DFT results

We ran GGA-PBEsol on BiPb (P4/mmm) ((110) in-plane biaxial strain of -3%) and found that its V/N is 30 A^3/atom.